Simulation summary

crystal  symmetry  case  functional  remark  result
Ge(100)-(2×1):H,OH (one of each per dimer, OH at the same end of every dimer in a row)  -  band of the bend of OH bonded to Ge (the lower in wavenumber of 2 such; one mode per cell) at the reacting site after the step O-H* + Hf(NEtMe)4 → O-Hf(NEtMe)3* + HNEtMe, cell area 1.3 nm²  r2SCAN+rVV10  not checked against measurements; the product may have lower forms  infrared intensity (per cell, field normal to the surface) 18 km/mol
reaction Ir(EtCp)(chd)* + O* → Ir(cyclo[CH2CHCHCHCHCH])(EtCp)* + OH* on Ir(211) precovered with 7.7 O per nm²  -  1.82 nm² cell, chd: 1,3-cyclohexadiene  rev-vdW-DF2  this method missed its lab check on clean surfaces' barriers; the clean surface's cell may differ in width; it binds differently on the clean surface  energy of the transition state less that on the clean surface, both relative to the gas 3.50 eV
bixbyite-phase In2O3 (111) surface after fluorination (3.4 × 10¹⁴ bridging F atoms/cm²)  -  C atom (in C3H9Si; bonded to 3 H and Si; one of 3 alike) of reacted SiMe3Cl (split into C3H9FSi (with F from the slab, with no bond to the surface) and Cl (on In)), surface concentration Γ = 0.56 nm⁻²  r2SCAN+rVV10  other products may be lower  shortest bond length C-H 1.09 Å; longest bond length C-H 1.10 Å; bond length C-Si 1.85 Å; height above the adsorbate-free surface's top heavy atom 1.9 Å
monoclinic Ga$_{2}$O$_{3}$  -  technetium incorporated on the gallium sublattice, charge +3, spin 1/2, on the Ga site with 4 O at a mean 1.84 Å, about Cs symmetry  PBEsol on HSE06 geometries  -  net spin on all the Ga atoms 0.04 electrons; net spin on all the O atoms 0.34 electrons; net spin on all the Tc atoms 0.62 electrons
ligand-dissociation step AlH(N(CH3)2)2* -> AlH(N(CH3)2)* + N(CH3)2* on Al/Ru-terminated RuAl(110)  -  -  harmonic transition-state theory on r2SCAN+rVV10//rev-vdW-DF2  the same calculation in rev-vdW-DF2 missed its lab check on barriers; the slab's lower magnetic state isn't used  log10 of the forward rate constant in s⁻¹ (200 °C) 7.2; log10 of the forward rate constant in s⁻¹ (300 °C) 8.4; log10 of the forward rate constant in s⁻¹ (400 °C) 9.3; log10 of the backward rate constant in s⁻¹ (300 °C, per site at unit coverages) 10.2; log10 of the reaction probability per collision from the gas (300 °C) 0.0
the gas-phase dissociation PtHMe(cod) → PtMe(cod) + H  -  cod: 1,5-cyclooctadiene  ωB97M-V//ωB97X-D3(BJ)  not checked against measurements  bond dissociation energy at 0 K 3.49 eV
a-InZnO (In:Zn = 5:1)  -  O atom (neighbours Zn at 2.01 Å (which has 3 O), In at 2.05 Å (6 O), Zn at 2.09 Å (4 O), In at 2.18 Å (6 O); 2.76 Å from the defect) at an O vacancy (charge 0; the missing O was bonded to 1 In and 2 Zn; nearest metals Zn at 1.6 Å, Zn at 1.6 Å, In at 1.8 Å, In at 3.1 Å and In at 3.6 Å), broadened by 1 eV, energy scale aligned to the experimental peak of ZnO  LAK with a full core hole on r2SCAN geometries  not checked against measurements; a learned potential made the glass  peak cross-section of the O K-edge absorption (1st of 2 peaks) 1.03 Mb; peak cross-section of the O K-edge absorption (2nd of 2 peaks) 0.77 Mb
PbZrO3  Pbam  Si on Pb's site, on the 4g site with 4 O neighbours at a mean 2.50 Å  r2SCAN with HSE06 band edges  a lower state may be missing  zero phonon line (hole capture at charge 0) 2.58 eV; relaxation energy (hole capture at charge 0) 1.23 eV; mean phonon energy (hole capture at charge 0) 65 meV; lower bound on the Huang Rhys factor (hole capture at charge 0) 19.0; classical barrier to nonradiative capture (hole capture at charge 0) 0.37 eV; emission width at 300 K (hole capture at charge 0) 0.72 eV
hydrogen loss from adsorbed CH3OH (CH3OH* → CH3O* + H*) on the Mo/Si-terminated (110) slab of tetragonal MoSi2  -  -  r2SCAN+rVV10//rev-vdW-DF2  not checked against measurements  reaction energy (each species adsorbed separately) -0.26 eV
CN* → C* + N* on Co/Si-terminated CoSi2(110)  -  -  optB88-vdW//rev-vdW-DF2  the same calculation in rev-vdW-DF2 missed its lab check  activation barrier from the adsorbed reactant 1.26 eV
iron on the gallium site with added hydrogen near the interface of a-SiO2 on a-InGaZnO4  -  2.6 Å into the a-InGaZnO4 from interface 1  HSE06  one site in one model  net spin moment (charge state +1) 5 μB; largest Hirshfeld spin of one atom, on Fe (charge state +1) 4.14 μB
CaO  Fm-3m  under uniaxial tension along [111], all other stress components relaxed  PBEsol  -  true tensile stress (at 1% tensile strain) 1.92 GPa; true tensile stress (at 2.5% tensile strain) 4.88 GPa; true tensile stress (at 5% tensile strain) 9.92 GPa; true tensile stress (at 7.5% tensile strain) 15.0 GPa; true tensile stress (at 10% tensile strain) 20.1 GPa; true tensile stress (at 12.5% tensile strain) 25.0 GPa
O vacancy in the near-interface region of SiO2 on polar-face 4H-SiC  -  3.1 Å into the amorphous SiO2 from interface 1, the Si face, (0001), of 4H-SiC against SiO2, total charge 0, reaction: Si-Si + a free H atom → Si• + H-Si, or a bridge of H  HSE06  one path at one site in one model; not checked against measurements  energy of the transition state relative to the neutral site alone and a free H atom 1.19 eV; energy of the final state relative to the neutral site alone and a free H atom -0.86 eV
initially bare α-Al2O3(1-102), after replacing 1.6 O per nm² by 2 Br each  -  reaction O(surface) + 2 HBr(g) → 2 Br(surface) + H2O(g), 1.22 nm² cell  rev-vdW-DF2//r2SCAN+rVV10  not checked against measurements; a rebuilt layer, which a real surface needn't reach  mean reaction energy (from zero up to this coverage) -1.21 eV; mean reaction energy (from 0.8 per nm² up to this coverage) -1.43 eV
a single Cr adatom on Nb(110)  -  -  RPBE  the same calculation in r2SCAN+rVV10 missed its lab check on barriers  hopping diffusion barrier in the easiest direction 0.219 eV
N2 on the fluorinated rutile TiO2(110) surface carrying 5.2 terminal and 5.2 bridging F atoms per nm²  -  intact molecule, surface coverage 0.87 nm^-2  r2SCAN+rVV10  not checked against measurements; depends on the slab's thickness; the surface is metastable, as it has a lower form  adsorption energy (negative if bound) -0.12 eV
TiCpCl3 adsorbed on Si/Ti-terminated C54-TiSi2(131) (axes a < b < c)  -  -  rev-vdW-DF2  this method missed its lab check on binding energies; some starts fell apart, so it may be short-lived  harmonic free energy of adsorption at 10 Pa (200 °C) -1.41 eV; harmonic free energy of adsorption at 10 Pa (300 °C) -1.12 eV; harmonic free energy of adsorption at 10 Pa (400 °C) -0.84 eV
B4C  Cm  K interstitial defect (K_i)  r2SCAN with HSE06 band edges  a lower state may be missing; the carriers may be the host's own; the host's gap may be too narrow  transition level above valence band (+1/0) 2.60 eV; transition level below conduction band (+1/0) 1.20 eV
AlH2(CH2CHCH2) adsorbed on Al-terminated NiAl(100)  -  -  r2SCAN+rVV10//rev-vdW-DF2  the same calculation in rev-vdW-DF2 missed its lab check; some starts fell apart, so it may be short-lived  adsorption energy (negative if bound) -3.58 eV; formation energy (against Al(s), CH4(g) and H2(g)) 0.93 eV
gas-phase abstraction Pt(MeCp)(CH3)3 + CF3 → Pt(cyclo[C(CH2)CHCHCHCH])(CH3)3 + CHF3  -  -  PW6B95-D3(BJ)//ωB97X-D3(BJ)  the same calculation in ωB97M-V missed its lab check on transition metals' reaction enthalpies  reaction enthalpy at 298 K -58.5 kJ/mol
the gas-phase ligand exchange Ni(CH2CHCH2)Cp + Al(C2H5)3 → Ni(C2H5)Cp + Al(CH2CHCH2)(C2H5)2  -  -  ωB97X-D3(BJ)  -  Ni-C distance (new bond in the first product) 1.87 Å; Ni-C Mayer bond order (new bond in the first product) 0.89; Hirshfeld charge on the Ni in the first product 0.09 e; Al-C distance (new bond in the second product) 2.00 Å; Al-C Mayer bond order (new bond in the second product) 1.52; Hirshfeld charge on the Al in the second product 0.48 e
In-Ga-Zn oxide (amorphous, 5:1:3 metal atomic ratio)  -  metal with a share of the trapped electrons at interstitial H (charge -1; with two electrons trapped on metals)  HSE06 ΔSCF on r2SCAN geometries  not checked against measurements; a learned potential made the glass; without the cell's charged background, about 0.2 eV higher per unit of positive charge; most sites may ionize in a larger cell; most sites include a lasting rearrangement of the glass; most sites are probably less stable than at charge +1  core-level Zn 2p binding-energy shift (relative to its element's mean in the defect-free film, mean over 7 sites where that is Zn) -0.10 eV; core-level Zn 2p binding-energy shift (relative to its element's mean in the defect-free film, lowest of 7 sites where that is Zn) -0.19 eV; core-level Zn 2p binding-energy shift (relative to its element's mean in the defect-free film, highest of 7 sites where that is Zn) 0.06 eV
Ta  Im-3m  vacancy-mediated Ir diffusion, substituting for Ta, as a complex with a vacant Ta site  r2SCAN  -  Bader charge of Ir (at the transition state) -1.69 e; magnetic moment of Ir (at the transition state) 0 μB; relaxation volume (at the transition state) -11.0 Å³; shortest Ir-Ta distance (at the transition state) 2.73 Å
α-cristobalite SiO2(101) with 4.9 single silanols per nm²  -  Ga atom (in CH5GaN; bonded to N and C, and to 2 O of the surface) of the adsorbed product of the step O-GaMe2* + NH3 → O-GaMe(NH2)* + CH4 (earlier: GaMe3 binds at O-H and loses Me as CH4), coverage 0.61 per nm²  PBEsol ΔSCF on r2SCAN+rVV10 geometries  its lab check passed, but had no case like this; its calibration, in a metal, may not carry over; the product may have lower forms  core-level Ga 2p3/2 binding energy (from the vacuum level of the adsorbate-free surface, calibrated to one measured line) 1123.52 eV